Calculations on a (100) slab of ScCaSe2 [P4/nmm, #129] (9.9 Å thin film) with PET-MAD-S 1.6 (machine-learned potential) yield a surface formation energy of 0.9 J/m².
Calculations on the (11-20) surface of RhNi2Te6 [P-31m] (13.4 Å film) with PBEsol yield a surface formation energy of 0.7 J/m².
Calculations on the (100) surface of YCu2Zn [Pnma] (6.8 Å film) with HSE06 (remark: doubtful: it includes the strain energy of another functional's geometry) yield a surface formation energy of 1.4 J/m².
With HISS+SOC, we obtain for the (100) surface of InGa2P3 [C2] (5.9 Å film) (remark: doubtful: it includes the strain energy of another functional's geometry) a surface formation energy of 0.9 J/m².
With MEAM (force field), we obtain for a (110) slab of MgCa4 [I4/m, #87] (13.6 Å thin film) a surface formation energy of 0.4 J/m².
Calculations on a (100) slab of ordered Hg0.8Zn0.2S [I-4m2, #119] (8.1 Å thin film) with r²SCAN (remark: doubtful: it includes the strain energy of another functional's geometry) yield a surface formation energy of 0.2 J/m².
With PBEsol, we obtain for a (001) slab of Mo8WNb2 [C2/m, #12] (13.6 Å thin film) a surface formation energy of 3.4 J/m².
Calculations on a (110) slab of PtZr3N [Cmcm, #63] (12.8 Å thin film) with r²SCAN yield a surface formation energy of 2.1 J/m².
Calculations on the (010) surface of ScInAlN3 [C2/c] (14.0 Å film) with TM (remark: doubtful: it includes the strain energy of another functional's geometry) yield a surface formation energy of 2.4 J/m².
With HSE06, we obtain for a (10-10) slab of Cu4ScLa [P6/mmm, #191] (3.7 Å thin film) (remark: doubtful: it includes the strain energy of another functional's geometry) a surface formation energy of 1.4 J/m².
With LDA, we obtain for a (10-10) slab of SnFe5 [P-3m1, #164] (3.5 Å thin film) (remark: doubtful: it includes the strain energy of another functional's geometry) a surface formation energy of 3.1 J/m².
With MACE-MPA-0 (machine-learned potential), we obtain for the (001) surface of ZrPdSn [Pnma] (11.8 Å film) (remark: doubtful) a surface formation energy of 1.3 J/m².
Calculations on a (10-10) slab of Al6PdLa2 [P-3m1, #164] (10.5 Å thin film) with HSE06 (remark: doubtful: it includes the strain energy of another functional's geometry) yield a surface formation energy of 1.0 J/m².
Calculations on a (10-11) slab of Zn3Ni2Pd2 [R-3m, #166] (3.5 Å thin film) with r²SCAN yield a surface formation energy of 1.7 J/m².
Calculations on a (110) slab of Cu2AgAu [Pmmm, #47] (8.8 Å thin film) with EAM (force field) yield a surface formation energy of 1.2 J/m².
Calculations on a (100) slab of CdK2SbH [P21/m, #11] (21.2 Å thin film) with HSE06 yield a surface formation energy of 0.1 J/m².
Calculations on a (010) slab of ordered Mg0.2Zn0.8O [Immm, #71] (4.3 Å thin film) with r2SCAN+D3(BJ) yield a surface formation energy of 1.1 J/m².
With r2SCAN+D4, we obtain for a (010) slab of Zn3CdS2Se2 [Cm, #8] (9.9 Å thin film) a surface formation energy of 0.5 J/m².
With r²SCAN, we obtain for a (10-10) slab of PdTiSi [P-62m, #189] (9.2 Å thin film) a surface formation energy of 2.2 J/m².
Calculations on a (10-10) slab of Zn6NiIrBa2 [R-3m, #166] (7.6 Å thin film) with HSE06 (remark: doubtful: it includes the strain energy of another functional's geometry) yield a surface formation energy of 0.9 J/m².
Calculations on a (100) slab of GaAg3Sr [I4mm, #107] (4.7 Å thin film) with MS-B86bl (remark: doubtful: it includes the strain energy of another functional's geometry) yield a surface formation energy of 0.7 J/m².
Calculations on the (110) surface of PtAgO2 [C2/m] (8.8 Å film) with mBEEF (remark: doubtful: it includes the strain energy of another functional's geometry) yield a surface formation energy of 1.7 J/m².
With r2SCAN+SOC, we obtain for a (101) slab of ZnPt5Ta4 [P4/mmm, #123] (11.1 Å thin film) (remark: doubtful: it includes the strain energy of another functional's geometry) a surface formation energy of 2.6 J/m².
Calculations on the (100) surface of KGeNO [Pca21] (5.7 Å film) with r²SCAN yield a surface formation energy of 0.9 J/m².